Computed values

| Formula | Symmetry | Case | Theory | Remark | Result |
|---|---|---|---|---|---|
| LiSc<sub>2</sub>NbN<sub>4</sub> | Fmm2 | C incorporated on the N sublattice (next to 1 Li, 1 Nb and 4 Sc), substitution level 1/16 | r2SCAN+D3(BJ) | - | ΔE<sub>sub</sub> 4.26 eV |
| O3-sodium cobalt oxide | R-3m | (11-20) facet, 7.2 Å thick layer | DFT-r2SCAN | doubtful: the run may have ended in a false, metastable or unconverged electronic or spin state | magnetic moment per atom 0.80 Bohr magnetons per atom |
| CaAu<sub>2</sub>Al | Pnma | (100) facet, 11.2 Å thick layer | DFT-r2SCAN | - | D(E) averaged from about 0.2 eV below to about 0.2 eV above E<sub>F</sub> 0.450 states/eV per atom |
| Mg<sub>4</sub>LaCePtCu | Amm2 | - | DFT-HSE06 | - | D(E) averaged from about 0.4 eV below to about 0.4 eV above E<sub>F</sub> 0.449 states/eV per atom; near-E<sub>F</sub> spin polarization 2.84 %; largest single-site spin moment (m<sub>max</sub>) 0.999 μB |